Simulation summary

amorphous InGaZnO4 cooled from the melt at 270 K/ps, O atom (bonded to 3 In and 1 Ga; 2.52 Å from the defect) at an O vacancy holding one H (charge +1; as H on metal; the missing O was bonded to 2 In, 1 Ga and 1 Zn; nearest metals In at 2.0 Å, Zn at 2.2 Å, In at 2.8 Å, Ga at 3.3 Å and Ga at 3.5 Å) by r2SCAN (remark: not checked against measurements; a learned potential made the glass; includes a lasting rearrangement of the glass; without the cell's charged background, about 0.2 eV higher per unit of positive charge; with the core hole its sign may differ) => initial-state ΔBE(O 1s) vs. the O mean in the defect-free film 0.03 eV, defect-induced initial-state shift in the O 1s binding energy of the same atom -0.05 eV